## Cu (Fm-3m), free-standing 0.62 nm thick (111) film, 3 atomic layers, with 9 N atoms/nm² adsorbed in an ordered layer on the top face
PBEsol on rescaled r2SCAN geometries results
remark: not checked against measurements
[E(slab + n N) − E(slab) − (n/2) E(N$_{2}$)]/n without ZPE: 1.74 eV

## cubic Rh (Fm-3m, No. 225), freestanding 0.67 nm thick membrane with (110) surface orientation, made, 5 atomic layers, with 9.8 N atoms/nm² adsorbed in an ordered layer on the top face
PBEsol on rescaled r2SCAN geometries results
remark: not checked against measurements
[E(slab + n N) − E(slab) − (n/2) E(N$_{2}$)]/n without ZPE: -0.30 eV

## hexagonal MoP (P-6m2, No. 187), freestanding 0.84 nm thick membrane with (10-10) surface orientation, made, 6 atomic layers, unlike faces with the top one P-terminated, with 9.7 N atoms/nm² adsorbed in an ordered layer on the top face
PBEsol on rescaled r2SCAN geometries results
remark: not checked against measurements
[E(slab + n N) − E(slab) − (n/2) E(N$_{2}$)]/n without ZPE: 0.73 eV

## cubic Mo (Im-3m, No. 229), freestanding 1.78 nm thick membrane with (110) surface orientation, made, 8 atomic layers, with 7.1 N atoms/nm² adsorbed in an ordered layer on the top face
r2SCAN meta-GGA results
remark: not checked against measurements
[E(slab + n N) − E(slab) − (n/2) E(N$_{2}$)]/n without ZPE: -1.65 eV

## cubic AlRu (Pm-3m, No. 221), freestanding 2.95 nm thick membrane with (110) surface orientation, made, 14 atomic layers, with 7.9 N atoms/nm² adsorbed in an ordered layer on the top face
r2SCAN meta-GGA results
remark: not checked against measurements; magnetic here, unlike the bulk, perhaps spuriously
[E(slab + n N) − E(slab) − (n/2) E(N$_{2}$)]/n without ZPE: -0.17 eV